First-principles data

We ran r2SCAN on a free-standing (110) slab, 5.05 nm thick, of AlRh in Pm-3m (24 atomic layers thick, [001] transport at 300 K, states projected onto atom-centered spheres) and found that its proportion of conductance from surface states in the ballistic limit (weight within 5 Å of the surface exceeding 75%) is 12 %.